1. Ni17Ga6O26 (P1): r2SCAN+U bulk modulus B 195 GPa
2. O1 Pb1 (Im3̄): HSE06 heat of formation -1.0 eV/atom [lab value: O1 Pb1 (red, P4/nmm): formation enthalpy = -218.99 kJ/mol (298 K)]
3. As1 H1 Ti2 (Cmcm), (150) surface: r2SCAN E_vac − EF 3.9 eV
4. Pr3NiTe (P21/m), (10-1) surface, no spin: r2SCAN+rVV10 surface energy 0.7 J/m2
5. Al1 Ge1 Te1 (R3̄m), temperature: 300, carriers: holes, doping: 19: r2SCAN's bands with HSE06's correction to the gap (with spin-orbit coupling) calculated electronic band gap Eg with SOC included 1.22 eV
6. Ta14Te11Se15 (R3): r2SCAN ρ 8.91 g cm⁻³, decomposition energy (negative if stable) 31 meV per atom, atomisation energy per atom 5.04 eV/atom
7. ordered CaSe₀.₅S₀.₅ (R3m): the study of doping limits (r2SCAN+rVV10, against HSE06's band edges) p-type doping limit relative to the valence band maximum -0.60 eV, n-type doping limit (E_CBM − EF) -1.16 eV, larger of the n-type and p-type doping limits -0.60 eV
8. Lu3TaO7 (P-1): HSE06 calculated minimum direct band gap 4.86 eV
9. ordered Mg₀.₇₅Zn₀.₂₅In₂S₄ (P2/m): r2SCAN shear elastic modulus 29 GPa, modulus of elasticity 76 GPa
10. B5 Ir4 (P6₃/mmc), face: (0 0 1): a learned potential, on slabs that it relaxed and DFT didn't ⟨γ⟩_Wulff (MLIP-relaxed slabs, not DFT-relaxed) 2.40 J/m2, fractional contribution of the dominant facet family to the Wulff surface area, using MLFF-relaxed rather than DFT-relaxed slabs 32 %, Wulff shape flatness (MLIP-relaxed slabs, no DFT relaxation) 1, Wulff shape elongation (MLIP-relaxed slabs, no DFT relaxation) 1.27, sphericity Ψ of the Wulff construction from slabs optimized with a machine-learned interatomic potential and not with DFT 0.95, relative area of the {001} form in the equilibrium morphology (slabs optimised with a machine-learning force field, not by DFT) 7 %
11. As1 S1 Sb1 Se1 Te1 (P2₁/c): HSE06+D3 calculated electronic band gap 1.2 eV
12. Bi1 Ga1 S3 (Pm): QSGW calculated electronic band gap 3.2 eV
13. Bi2 Sr6 Te3 (C2/m): HSE06 calculated electronic band gap 0.7 eV
14. Al1 Ga1 Mo1 (Cmcm): r2SCAN+rVV10 bulk modulus B 163 GPa
15. K8FeSb7S16 (C2): r2SCAN+rVV10 heat of formation -0.9 eV/atom
16. Hf15 N15 O9 Ti1 (R3), double counting: following, kelvin: 600: r2SCAN+DMFT at 600 K, paramagnetic gap in the paramagnetic DMFT spectral function 1.4 eV, largest dynamically screened local magnetic moment along a single axis in the paramagnetic phase (DMFT) 0.96 Bohr magnetons, maximum instantaneous local moment along a single axis (DMFT) 1.30 Bohr magnetons